crystal	case	functional	remark	total energy referenced to the AbA BcB-stacked structure [meV per unit cell]	van der Waals gap (distance between facing atomic planes) [Å]
bilayer of H-MoSTe (Te-Mo-S from the bottom) on MoSe2 midway between AbA BcB and AbA CaC stacking	stacking listed bottom to top, anions in uppercase, layers strained to a common in-plane lattice constant	optB86b-vdW	not checked against measurements; sensitive to the choice of valence shells	11.97	3.486